r2SCAN+rVV10 run on P-4m2 InGaP2(100) [zincblende (110)] on P-4m2 Si3Ge(112) [diamond structure (110)], fit 2 finished: work of separation = 2.63 J/m², shortest distance across = 2.26 Å, interface dipole = 0.00 eV
HSE06+SOC run on interface of Al0.375Ga0.625As with AlAs (substrate: GaAs(001)) finished: electron barrier from the first layer into the second = -0.210 eV, hole barrier from the first layer into the second = 0.369 eV, computed first layer's gap = 1.812 eV, computed second layer's gap = 1.971 eV
r2SCAN+rVV10 run on BaPd (010) [Cmcm] with an YSi2 (001) [I41/amd] overlayer finished: work of separation = 1.45 J/m², shortest distance across = 2.34 Å, contact potential = 2.41 eV
r2SCAN with HSE06 band edges run on Hf3Sn/amorphous HfO2 interface (remark: a learned potential made the glass; doubtful) finished: hole barrier = 4.337 eV